First-principles data

Cs2TlBiF6 (cesium thallium bismuth fluoride) (Fm-3m, #225) by r2SCAN -> electrons per atom (filled shells, Cs 5p) 5.9, band centre from the valence band top (filled shells, Cs 5p) -8.24 eV, electrons per atom (filled shells, Tl 6s) 1.9, band centre from the valence band top (filled shells, Tl 6s) -3.16 eV, electrons per atom (filled shells, Tl 6p) 0.5, band centre from the valence band top (filled shells, Tl 6p) -4.81 eV
W-Ni-Rh-Pt compound WNiRhPt3 (Cmcm, #63) by r2SCAN -> electrons per atom (filled shells, Pt 5d) 8.9, band centre from the Fermi level (filled shells, Pt 5d) -3.88 eV